Crystal; Symmetry; Functional; Result
Ba6Pt2AgAu; R3, no. 146; r2SCAN; DOS at the Fermi level 0.44 per eV per atom
Sr3ScTi2O9; P-3m1, no. 164; r2SCAN; mean atomic volume 12.5 Å^3/atom
C9H19BN4O5; Cc, no. 9; r2SCAN+rVV10; conduction-band effective mass 1.20 m₀
GdThAs2; R-3m, no. 166; r2SCAN+rVV10; "distance between the nearest gadolinium and arsenic atoms 2.94 Å; distance between the nearest thorium and arsenic atoms 2.98 Å"